compound & symmetry & system & observed & functional & remark & computed VBM–CBM gap [eV] \\
\hline
W2TiS2Se4 & P3m1 & -2.4% [11-20] uniaxial strain & - & rev-vdW-DF2 & - & 0.00 \\
Ba2PtCuSb2 & P-6m2 & (0001) plane strained biaxially by +3% & - & DFT (r2SCAN) & - & 0.00 \\
Te (tellurium) & R-3 & pressure: 1 GPa & Te (P3121) at ambient pressure: band gap = 0.34 eV (crystalline Te) & hybrid DFT (HSE06) & - & 1.09 \\
RuVCoGa & F-43m & - & - & r2SCAN-L & - & 0.00 \\
BaAu & Pnma & - & - & DFT (r2SCAN) & - & 0.00 \\
KGaGeO4 & C2 & - & - & SCAN & - & 3.23 \\
Ti5Ir & Cmmm & - & - & DFT (LDA) & - & 0.00 \\
In3Al2GaN5As & Cm & -0.5% [010] uniaxial strain & - & DFT-PBEsol & - & 0.00 \\
CsZnCoH6 & P312 & - & - & PBEsol+DMFT & - & 1.72 \\
CuSe2F & C2221 & - & - & DFT (r2SCAN) & - & 0.00 \\
Pt4AsN7 & R3 & - & - & vdW-DF-C09 & - & 0.23 \\
ordered PbCdS0.5Se1.5 & Cm & - & - & B3PW91 & - & 1.29 \\
MgV2S4 & Imm2 & at 4 GPa & - & hybrid DFT (HSE06) & - & 0.81 \\
ordered CsCaAs0.25P0.25Sb0.5 & Aem2 & - & - & BEEF-vdW & - & 1.64 \\
SnW3S7Te & P3m1 & - & - & SCAN+rVV10 & doubtful: the gap is so narrow that the bands may be crossed or inverted & 0.09 \\
Nb2TaMo6 & C2/m & - & - & hybrid DFT (HSE06) & - & 0.00 \\
chalcopyrite silver aluminum disulfide & I-42d & - & band gap = 3.13 eV (chalcopyrite) & PBE0 & - & 3.58 \\
PbSnZn2Te4 & P3m1 & - & - & hybrid DFT (HSE06) & - & 0.81 \\
CoPtNi2Si4 & I4mm & (001) plane strained biaxially by +2.4% & - & DFT-PBEsol & - & 0.00 \\
Ti2Co5NiAl4 & I4/mmm & uniaxial [001] strain of +1.5%, laterally clamped & - & hybrid DFT (HSE06) & - & 0.00 \\
Cs2SH2Br4 & I4/mmm & - & - & TASK & - & 1.09 \\
LaScAl2O6 & P-3m1 & - & - & hybrid DFT (HSE06) & - & 5.02 \\
C2H6Zn & P21/c & - & - & rVV10 & - & 4.13 \\
RbAlSe2O8 & P-3m1 & pressure: 16 GPa & - & PBEsol+D3 & - & 3.25 \\